## ordered IrSn0.5Ge0.5 (P2_1/c)
r2SCAN meta-GGA results
partial DOS of Ir 5d states at EF per eV and Ir atom: 0.42
partial DOS of Sn 5s states at EF per eV and Sn atom: 0.047
partial DOS of Sn 5p states at EF per eV and Sn atom: 0.23
partial DOS of Ge 4s states at EF per eV and Ge atom: 0.048
partial DOS of Ge 4p states at EF per eV and Ge atom: 0.21